Co in place of one Ru atom in the top plane of the Ru(0001) surface | r2SCAN+rVV10 on rescaled rev-vdW-DF2 geometries (remark: the same calculation in rev-vdW-DF2 missed its lab check on pure metals; reference state: a lower magnetic state may have been missed) | segregation energy ΔE_seg referenced to a like site 4.2 Å beneath the surface (negative values favour this site) -0.47 eV
ditantalum nitride in P-3m1, randomly distributed Ta vacancies, c = 6.1/100 per lattice site, or 9% relative to Ta sites only, static ions, directional average | r2SCAN + Kubo-Greenwood on PBEsol geometries (remark: not checked against measurements) | electrical resistivity in the T → 0 limit 123 μΩ·cm | specific residual resistivity of the defects ρ_0/c 20 μΩ cm per % of sites
V_C near the interface of 4H-SiC with SiO2 on both polar c-plane faces, in 4H-SiC at a depth of 1.3 Å from its Si-face (0001) interface with SiO2 (no. 1), 4 Si in the site's first shell | TASK (remark: one site in one model; the defect moves or rebonds away from this site; includes a wider rearrangement of the stack; the same calculation in HSE06 missed its lab check) | spacing of the (q/q−1) and (q+1/q) charge transition levels, U_eff = ε(q/q−1) − ε(q+1/q), at q = +1 0.07 eV | spacing of the (q/q−1) and (q+1/q) charge transition levels, U_eff = ε(q/q−1) − ε(q+1/q), at q = 0 1.03 eV
InGaZnO4 quenched into the amorphous state at 270 K ps⁻¹, O atom (bonded to 1 In and 2 Ga; 2.45 Å from the defect) at an O vacancy holding two H (charge 0; as two H on metals; the missing O was bonded to 2 In and 2 Ga; nearest metals Ga at 1.8 Å, In at 2.1 Å, Ga at 2.4 Å, In at 2.5 Å and In at 3.6 Å) | r2SCAN (remark: such values missed their lab check; a learned potential made the glass) | ¹⁷O C_Q 4.38 MHz | electric field gradient asymmetry parameter 0.64